First-principles data

We ran LDA on BIn2P3 [Imm2] and found that its calculated Eg (direct) is 0.461 eV.